| formula | symmetry | system | method | remark | result |
|---|---|---|---|---|---|
| ScAl4Bi | I4/mmm | - | r2SCAN+rVV10 | - | V/N 21 A^3/atom |
| Hf3Te7 | R-3 | no spin | rev-vdW-DF2 | - | calculated band-gap energy 0.0 eV |
| MgMn₂F₆ | P4₂/mnm | start: HSE06 | spin-polarised G₀W₀@HSE06 (with r2SCAN+U's spin-orbit coupling added) | - | HSE06+G0W0 band gap with spin-orbit coupling 7.85 eV; CBM spin splitting (G0W0+SOC, HSE06 starting point) 0.00 eV; E(lowest empty d) − E_CBM (G₀W₀/HSE06 + SOC) 2.35 eV |
| Mn₁₃Si₃ | P4mm | - | r²SCAN | - | formation enthalpy -0.2 eV atom⁻¹ |
| MnAl2 | I4/mmm | - | r²SCAN | - | total magnetic moment per atom 0.0 μB/atom |
| FeMoO₄F | C2/c | - | r²SCAN | - | formation enthalpy -2.1 eV atom⁻¹ |
| Y3FeNi | C2/m | - | r²SCAN | - | D_calc 5.38 g/cm³; decomposition energy (negative if stable) 82 meV per atom; atomisation energy per atom 4.42 eV atom⁻¹; D(EF) 0.76 per eV per atom |
| Ba₂SnTcO₆ | P4/mmm | - | r2SCANh | - | largest atomic magnetic moment 1.61 μB; saturation magnetization 0.00 T; magnetic energy difference ΔE = E_other − EFM (lowest-energy other order) -315 meV per magnetic atom |
| Ta₂₄Os₅Au₃ | C222 | - | r²SCAN | - | total magnetic moment per atom 0.0 μB/atom |
| Ga₂HfO₃ | P2₁/c | - | r²SCAN | - | V/N 13 A^3/atom |
| Tl₂SnCl₆ | Fm3̄m | - | r²SCAN | - | total magnetic moment per atom 0.0 μB/atom |
| (100)-oriented CuSi₂N₃ surface | Imm2 | - | r²SCAN | - | γ_surf 2.2 J/m^2 |
| Co2Sn2Ge | P-3m1 | - | r²SCAN | the magnetic order is undecided | largest atomic magnetic moment 0.17 μB; saturation magnetization 0.00 T; absolute value of the spin polarization at EF 0.00 %; magnetic energy difference ΔE = E_other − EFM (lowest-energy other order) 0.0 meV per magnetic atom |
| SnGe | F-43m | - | r²SCAN | - | formation enthalpy 0.0 eV atom⁻¹ |
| La₂YCuO₅ | Cm | - | r²SCAN | - | V/N 16 A^3/atom |
| Fe2GeO4 | Fd-3m | - | r2SCAN+U | - | shear elastic modulus 65 GPa; elastic modulus (E) 174 GPa |